{"compound": "MgAuF₅", "space_group": "P1̄", "system": "Mg-site In (In_Mg), substituted fraction x = 1/4", "method": "HSE06", "calculated largest eigenvalue gap in the neighborhood of the Fermi level [eV]": 2.268, "calculated energy gap between occupied and unoccupied states [eV]": 2.268, "net spin magnetic moment per cell [Bohr magnetons]": 1, "largest atomic spin magnetic moment [Bohr magnetons]": 0.620}
{"compound": "InNbO4", "space_group": "P2/c", "system": "Na substituting for In, 1 in 4", "method": "HSE06", "calculated largest eigenvalue gap in the neighborhood of the Fermi level [eV]": 3.213, "calculated energy gap between occupied and unoccupied states [eV]": 0.158, "net spin magnetic moment per cell [Bohr magnetons]": 2, "largest atomic spin magnetic moment [Bohr magnetons]": 0.486}
{"compound": "Na2BiInSe4", "space_group": "P2/m", "system": "neutral Na-on-In antisite, 32-atom cell", "method": "LDA", "calculated largest eigenvalue gap in the neighborhood of the Fermi level [eV]": 0.966, "calculated energy gap between occupied and unoccupied states [eV]": 0.000}
{"compound": "ordered YSc₂.₅In₀.₅N₄", "space_group": "R3m", "method": "r²SCAN+D3(BJ)", "calculated largest eigenvalue gap in the neighborhood of the Fermi level [eV]": 0.599, "calculated energy gap between occupied and unoccupied states [eV]": 0.599}
{"compound": "Y₃CuO₆", "space_group": "P1̄", "method": "HSE12", "remark": "doubtful", "calculated largest eigenvalue gap in the neighborhood of the Fermi level [eV]": 2.882}
{"compound": "B₅PAs₃Sb", "space_group": "R3m", "method": "HSE06", "calculated largest eigenvalue gap in the neighborhood of the Fermi level [eV]": 1.131, "calculated energy gap between occupied and unoccupied states [eV]": 1.131}
{"compound": "ordered Mg₀.₂₅Cd₀.₇₅Te", "space_group": "I4̄2m", "system": "Cd-site Zn (Zn_Cd) (site 1 of 2), substituted fraction x = 1/12", "method": "BEEF-vdW", "calculated largest eigenvalue gap in the neighborhood of the Fermi level [eV]": 1.171, "calculated energy gap between occupied and unoccupied states [eV]": 1.171}
{"compound": "ordered W₀.₂₅Mo₀.₇₅STe", "space_group": "Pmm2", "system": "neutral Te vacancy (V_Te) (next to 2 Mo and 1 W), 24 atoms/cell", "method": "sX-LDA", "calculated largest eigenvalue gap in the neighborhood of the Fermi level [eV]": 0.251, "calculated energy gap between occupied and unoccupied states [eV]": 0.251}
{"compound": "CdHgZn2Se4", "space_group": "P-42m", "system": "neutral Se vacancy, 32-atom cell", "method": "M06-SX", "calculated largest eigenvalue gap in the neighborhood of the Fermi level [eV]": 2.167, "calculated energy gap between occupied and unoccupied states [eV]": 2.167}
{"compound": "K₃InCl₆", "space_group": "R3̄", "system": "neutral Cl vacancy (V_Cl), 30 atoms/cell", "method": "HSE06", "calculated largest eigenvalue gap in the neighborhood of the Fermi level [eV]": 2.781, "calculated energy gap between occupied and unoccupied states [eV]": 1.223, "net spin magnetic moment per cell [Bohr magnetons]": 1, "largest atomic spin magnetic moment [Bohr magnetons]": 0.304}
{"compound": "delafossite CuInO₂", "space_group": "R3̄m", "system": "Cu-site Ru (Ru_Cu), substituted fraction x = 1/7", "method": "HISS", "calculated largest eigenvalue gap in the neighborhood of the Fermi level [eV]": 1.477, "calculated energy gap between occupied and unoccupied states [eV]": 1.477, "net spin magnetic moment per cell [Bohr magnetons]": 3, "largest atomic spin magnetic moment [Bohr magnetons]": 1.818}
{"compound": "In₆AlSb₇", "space_group": "P1", "method": "r2SCAN", "calculated largest eigenvalue gap in the neighborhood of the Fermi level [eV]": 0.306, "calculated energy gap between occupied and unoccupied states [eV]": 0.306}
{"compound": "Cu₂HgSiS₄", "space_group": "Pmn2₁", "system": "Si-site Cr (Cr_Si), substituted fraction x = 1/4", "method": "LC-ωPBE", "calculated largest eigenvalue gap in the neighborhood of the Fermi level [eV]": 5.822, "calculated energy gap between occupied and unoccupied states [eV]": 5.822, "net spin magnetic moment per cell [Bohr magnetons]": 2, "largest atomic spin magnetic moment [Bohr magnetons]": 2.119}
{"compound": "Hf5ZrN4O6", "space_group": "Cm", "method": "r2SCAN", "calculated largest eigenvalue gap in the neighborhood of the Fermi level [eV]": 3.464, "calculated energy gap between occupied and unoccupied states [eV]": 3.464}
{"compound": "InGa₂P₃", "space_group": "C2", "system": "neutral In on the Ga site (In_Ga) (site 2 of 2), 36 atoms/cell", "method": "GW (G0W0@r²SCAN)", "remark": "doubtful: the k-mesh, or the interpolation on it, may be too coarse", "calculated largest eigenvalue gap in the neighborhood of the Fermi level [eV]": 1.928, "calculated energy gap between occupied and unoccupied states [eV]": 1.928}
{"compound": "HgZn2STe2", "space_group": "P3m1", "system": "neutral S-on-Te antisite (next to 3 Hg and 1 Zn), 24-atom cell", "method": "r²SCANh", "calculated largest eigenvalue gap in the neighborhood of the Fermi level [eV]": 0.723, "calculated energy gap between occupied and unoccupied states [eV]": 0.723}
{"compound": "SrSn₄Se₅", "space_group": "C2/m", "system": "Se-site Sb (Sb_Se) (site 2 of 3), substituted fraction x = 1/15", "method": "HSE06", "remark": "doubtful: the cells may differ in a second way, such as a distortion that only some of them made, so their differences needn't come from the stated change", "calculated largest eigenvalue gap in the neighborhood of the Fermi level [eV]": 0.457}
{"compound": "ordered In₀.₃₇₅Ga₀.₅Al₀.₁₂₅Sb", "space_group": "Pm", "system": "neutral Ga on the In site (Ga_In) (site 2 of 3), 32 atoms/cell", "method": "HSE06", "calculated largest eigenvalue gap in the neighborhood of the Fermi level [eV]": 0.449, "calculated energy gap between occupied and unoccupied states [eV]": 0.449}
{"compound": "Ga₇P₅Sb₂", "space_group": "Cm", "system": "Ga-site In (In_Ga) (site 3 of 7), substituted fraction x = 1/21", "method": "r²SCAN0", "calculated largest eigenvalue gap in the neighborhood of the Fermi level [eV]": 1.443, "calculated energy gap between occupied and unoccupied states [eV]": 1.443}
{"compound": "thortveitite-type Sc₂Ge₂O₇", "system": "Sc-site Sn (Sn_Sc), substituted fraction x = 1/6", "method": "HSE06", "calculated largest eigenvalue gap in the neighborhood of the Fermi level [eV]": 2.859, "calculated energy gap between occupied and unoccupied states [eV]": 0.996, "net spin magnetic moment per cell [Bohr magnetons]": 1, "largest atomic spin magnetic moment [Bohr magnetons]": 0.248}
{"compound": "Ba2YbNbO6", "space_group": "Fm-3m", "system": "S substituting for O, 1 in 18", "method": "HSE06", "remark": "4f levels left out", "calculated largest eigenvalue gap in the neighborhood of the Fermi level [eV]": 3.650, "calculated energy gap between occupied and unoccupied states [eV]": 3.650}
{"compound": "Cs₃SnPSe₇", "space_group": "P1̄", "system": "neutral Se vacancy (V_Se) (site 4 of 7), 24 atoms/cell", "method": "PBE0", "calculated largest eigenvalue gap in the neighborhood of the Fermi level [eV]": 2.897, "calculated energy gap between occupied and unoccupied states [eV]": 2.897, "measured": "undoped Cs3SnPSe7 (triclinic, P-1): band gap = 2.09 eV"}
{"compound": "RbLaSe₂", "space_group": "R3̄m", "method": "HSE06", "calculated largest eigenvalue gap in the neighborhood of the Fermi level [eV]": 3.074, "calculated energy gap between occupied and unoccupied states [eV]": 3.074}
{"compound": "thortveitite-type Y₂Si₂O₇", "system": "Si-site Ru (Ru_Si), doped with 25% ruthenium", "method": "TPSS", "remark": "doubtful", "calculated largest eigenvalue gap in the neighborhood of the Fermi level [eV]": 2.049}
{"compound": "AcFePb₂O₆", "space_group": "R3", "system": "Pb-site Bi (Bi_Pb) (site 2 of 2), substituted fraction x = 1/6", "method": "HSE06", "remark": "doubtful: the moment doesn't fit the electron count, so bands are partly filled on this k-mesh", "calculated largest eigenvalue gap in the neighborhood of the Fermi level [eV]": 0.969, "calculated energy gap between occupied and unoccupied states [eV]": 0.000, "net spin magnetic moment per cell [Bohr magnetons]": 10.5, "largest atomic spin magnetic moment [Bohr magnetons]": 4.174}
{"compound": "ordered Zr₀.₅Ti₀.₅GeO₄", "space_group": "P2", "system": "neutral O vacancy (V_O) (next to 2 Ge and 1 Zr), 24 atoms/cell", "method": "DD-r²SCANH", "calculated largest eigenvalue gap in the neighborhood of the Fermi level [eV]": 3.757, "calculated energy gap between occupied and unoccupied states [eV]": 3.757}
{"compound": "GaAlN2", "space_group": "P4/nmm", "system": "neutral Al-on-Ga antisite, 32-atom cell", "method": "RS-DDH", "calculated largest eigenvalue gap in the neighborhood of the Fermi level [eV]": 3.578, "calculated energy gap between occupied and unoccupied states [eV]": 3.578}
{"compound": "Pt₂CuS₄", "space_group": "P1̄", "method": "HSE06", "calculated largest eigenvalue gap in the neighborhood of the Fermi level [eV]": 0.955, "calculated energy gap between occupied and unoccupied states [eV]": 0.955}
{"compound": "orthorhombic LaInO3", "space_group": "Pnma", "system": "Lu substituting for La, 1 in 8", "method": "r2SCAN", "calculated largest eigenvalue gap in the neighborhood of the Fermi level [eV]": 3.414, "calculated energy gap between occupied and unoccupied states [eV]": 3.414}
{"compound": "wurtzite AlN", "space_group": "P6₃mc", "system": "N-site Ge (Ge_N), substituted fraction x = 1/24", "method": "PBEsol", "calculated largest eigenvalue gap in the neighborhood of the Fermi level [eV]": 2.081, "calculated energy gap between occupied and unoccupied states [eV]": 0.000, "measured": "undoped AlN (wurtzite, P63mc): band gap = 6.2 eV (300 K, direct)"}
{"compound": "coesite (SiO₂)", "system": "Si-site Li (Li_Si) (site 1 of 2), substituted fraction x = 1/8", "method": "HSE06", "calculated largest eigenvalue gap in the neighborhood of the Fermi level [eV]": 4.179, "calculated energy gap between occupied and unoccupied states [eV]": 1.811, "net spin magnetic moment per cell [Bohr magnetons]": 3, "largest atomic spin magnetic moment [Bohr magnetons]": 0.728, "measured": "undoped SiO2 (amorphous, fused silica): band gap = 9.0 eV (298 K)"}
{"compound": "AgIn₃Sb₂Te₂", "space_group": "P4̄m2", "system": "In-site Hg (Hg_In) (next to 2 Sb and 2 Te), substituted fraction x = 1/12", "method": "HSE06", "calculated largest eigenvalue gap in the neighborhood of the Fermi level [eV]": 0.231, "calculated energy gap between occupied and unoccupied states [eV]": 0.000}